First-principles data

Task: estimate the PBEsol result for scheelite-type CaMoO4 (I41/a) (-1.5% biaxial strain in the (001) plane, other dimensions held).
Answer: E_strained − E_unstrained 3.957 meV/atom and mean in-plane stress σ∥ (positive = tensile) -3.488 GPa

Task: estimate the LDA result for HfO8Ti2Zr (P422, No. 89) (remark: doubtful: it includes the strain energy of another functional's geometry).
Answer: heat of formation -3.65 eV atom⁻¹

Q: What does PBEsol give for O6RuSr2Ti (I4/m, No. 87)?
A: The net spin moment is 0.19 Bohr magnetons per atom.

Task: estimate the LAK result for N8Nb7Ta (P2/m, No. 10).
Answer: density of states within about 0.4 eV of the Fermi energy 0.409 states/eV per atom

Task: estimate the rVV10 result for a 2D form of Cl2Fe.
Answer: density of states within about 0.2 eV of the Fermi energy 0.884 states/eV per atom, spin polarization around the Fermi energy -100 % and largest single-site spin moment (m_max) 3.520 Bohr magnetons

Q: What does AM05 give for PTi2 (P-62m, No. 189)?
A: The density of states within about 0.2 eV of the Fermi energy is 0.849 states/eV per atom.

Task: estimate the revPBE+D3(BJ) result for anatase-type O2Sn.
Answer: εs 10.0
When O2Sn (cassiterite, P42/mnm) is measured, the static permittivity is 14 (natural mineral, dielectric-liquid separation method).

Task: estimate the PBEsol result for InN8ScY6 (C2/m, No. 12) (under biaxial strain of +2% in the (001) plane).
Answer: a 22.50 angstrom, unit cell dimension b 3.459 angstrom, lattice parameter c 5.818 angstrom, D_calc 5.933 g/cm³, mean nearest-neighbor separation 2.384 angstrom and shortest Sc–neighbor distance in the first coordination shell 2.318 angstrom

Task: estimate the r2SCAN+rVV10 result for Ge4SiSn2V (Pm, No. 6) (keeping the Sn2PbSiGe4 lattice).
Answer: net spin moment 0.16 Bohr magnetons per atom

Task: estimate the PBEsol0 result for full-Heusler Li2NaSb (Fm-3m).
Answer: calculated band gap Eg 1.98 eV

Task: estimate the SevenNet-l3i5 (machine-learned potential) result for GeHgIr4Mn2 (R-3m, No. 166).
Answer: heat of formation 0.01 eV atom⁻¹

Q: What does r2SCAN give for CNb (F-43m, No. 216) (uniaxial strain ε = +1.5% along [111])?
A: The calculated band gap Eg is 0.00 eV.
As measured, unstrained CNb (phase not stated) has a band gap of 0 eV (a metal, no gap).